Computed values

[r²SCAN+rVV10//rev-vdW-DF2] SiH3SiH2 adsorbed on Mo(110) with a precoverage of 2.9 (CH3)3CN nm⁻², A = 1.75 nm² (remark: the same calculation in rev-vdW-DF2 missed its lab check on clean surfaces; an adsorbed state may be short-lived): ΔE_form (ref. SiH4(g) and H2(g)) = -2.39 eV
[r²SCAN+rVV10//rev-vdW-DF2] Ti(NH)F3 adsorbed on the N/Ti termination of TiN(100) (remark: the same calculation in rev-vdW-DF2 missed its lab check): formation energy taking Ti(s), HF(g), NH3(g) and H2(g) as the reference states = -8.14 eV
[r²SCAN+rVV10//rev-vdW-DF2] atomic H adsorbed on Al-terminated Al3Ti(110) (remark: the same calculation in rev-vdW-DF2 missed its lab check): formation energy relative to H2(g) = -0.18 eV
[r2SCAN] Ga_Al point defect close to the interface of amorphous Al2O3 on amorphous InGaZn4O7, 5.2 Å into the amorphous Al2O3 from interface 1, at a site bonded to 4 O, Fermi level at the VBM of amorphous InGaZn4O7, against α-Ga and fcc Al (remark: one site in one model; not checked against measurements): defect formation energy in charge state 0 = 2.99 eV
[HISS] interstitial H near the interface of amorphous HfO2 on amorphous InGa3Zn2O8, 3.8 Å into the amorphous HfO2 from interface 2, bonded to 1 O at charge +1, bonded to 3 Hf at charge -1, Fermi level at the VBM of amorphous InGa3Zn2O8, against H2 molecules (remark: one site in one model; not checked against measurements): defect formation energy in charge state +1 = -3.84 eV, defect formation energy in charge state 0 = 2.39 eV
[r²SCAN+rVV10//rev-vdW-DF2] RhHCl2 adsorbed on Rh(111) (remark: the same calculation in rev-vdW-DF2 missed its lab check; the slab's lower magnetic state isn't used): formation energy w.r.t. Rh(s) + HCl(g) + H2(g) = -2.04 eV
[rev-vdW-DF2] CH3CNCH3 adsorbed on the Al/Ir termination of IrAl(110) (remark: this method missed its lab check): ΔE_f (vs. CH4(g), NH3(g), H2(g)) = 2.04 eV
[HSE06 (relaxed in HSE06)] substitutional fluorine impurity (F_O) in amorphous InGaZnO4 prepared by melt quenching at 3 K/ps, Fermi level at E_c, reference states 1/2 F2 and 1/2 O2, first shell of the O site before defect formation: Zn 2.02 Å, In 2.07 Å, Zn 2.10 Å, In 2.12 Å (remark: a learned potential made the glass; not checked against measurements; one site in one model; the ion has left its site, so it's more like an interstitial near a neutral vacancy): formation energy in charge state -1 = 0.46 eV